First-principles data

hexagonal Tl3Cl2I (P-6m2, #187) was studied in LDA, where its mean electron effective mass equals 0.25 m_e.

trigonal B3AlN4 (11-20) (P3m1, #156) (5.4 Å thick) was studied in HSE06@PBE, where its electron affinity equals 2.63 eV.